First-principles data

When AgTeSeCl (P21/c) is calculated with r2SCAN+rVV10, the field gradient Vzz (Ag) is 2.71 ×10²¹ V/m², the field gradient's asymmetry (Ag) is 0.73, the field gradient Vzz (Te) is -87.5 ×10²¹ V/m², the field gradient's asymmetry (Te) is 0.40, the field gradient Vzz (Se) is -36.0 ×10²¹ V/m² and the field gradient's asymmetry (Se) is 0.70. We ran DFT-r2SCAN on intermetallic Hf2ZnIn (I4/mmm) and found that its field gradient Vzz (Hf) is 14.3 ×10²¹ V/m², its field gradient's asymmetry (Hf) is 0.00, its quadrupole coupling size (Hf) is 1166 MHz, its highest NQR line (Hf) is 250 MHz, its field gradient Vzz (Zn) is -4.95 ×10²¹ V/m² and its field gradient's asymmetry (Zn) is 0.00. We ran DFT-r2SCAN on intermetallic Y2Mg3Ag2 (C2/m) and found that its field gradient Vzz (Y) is -2.26 ×10²¹ V/m², its field gradient's asymmetry (Y) is 0.51, its field gradient Vzz (Ag) is -4.79 ×10²¹ V/m² and its field gradient's asymmetry (Ag) is 0.25. When intermetallic MgInGa2 (Pmmn) is calculated with DFT-r2SCAN, the field gradient Vzz (Mg) is -0.28 ×10²¹ V/m², the field gradient's asymmetry (Mg) is 0.02, the quadrupole coupling size (Mg) is 1.33 MHz, the highest NQR line (Mg) is 0.399 MHz, the field gradient Vzz (In) is 1.32 ×10²¹ V/m² and the field gradient's asymmetry (In) is 0.85.